Crystal; System; Functional; Remark; Gibbs energy of the seventh transition state relative to the separated reactants (Si-N breaks, 25 °C) [kJ/mol]; Gibbs free energy change from the separated reactants to the product complex at 25 °C [kJ/mol]
breaking of the Si-N bond by F⁻(aq) in silicon nitride modeled as the cluster Si(NH2)F2-NH2; 3 added explicit waters, c(etchant) = 1 mol/L, along the associative path; r2SCAN-D4/SMD//B3LYP-D4; this method missed its lab check; -6.3; -69.9
the aqueous cleavage of the Si-N bond of Si(NH2)3-NHSiH3 (a cluster model of silicon nitride) by acid hydrolysis with H3O⁺; 3 further explicit waters, etchant at 1 mol/L, associative path; DLPNO-CCSD(T)/CBS//B3LYP-D4 plus ωB97M-V/SMD solvation; this method missed its lab check; -48.4; -111.9